Simulation summary

r²SCAN run on Ni2InP in Pmmn finished: electrons per atom (filled shells, P 3p) = 3.7, band centre from the Fermi level (filled shells, P 3p) = -5.10 eV
r2SCAN+rVV10 shifted to the HSE06 gap run on VOCl3 in Pnma, no. 62 finished: refractive index at long wavelengths = 1.92, electronic permittivity = 3.68, refractive index at 589 nm = 2.00, birefringence at long wavelengths = 0.052, birefringence at 589 nm = 0.086, Abbe number = 15
r2SCAN+U run on langasite TaFe3Ba3Si2O14 finished: field gradient Vzz (Ba) = 6.40 ×10²¹ V/m², field gradient's asymmetry (Ba) = 0.91, quadrupole coupling size (Ba) = 36.5 MHz, highest NQR line (Ba) = 20.6 MHz, field gradient Vzz (Fe) = -6.81 ×10²¹ V/m², field gradient's asymmetry (Fe) = 0.06
r²SCAN run on Ni6Ce6P17 in I-43m, no. 217 finished: states at the Fermi level per eV per atom of its element (Ce 5d) = 0.20, states at the Fermi level per eV per atom of its element (Ce 4f) = 1.36, states at the Fermi level per eV per atom of its element (Ni 3d) = 0.19, states at the Fermi level per eV per atom of its element (P 3p) = 0.063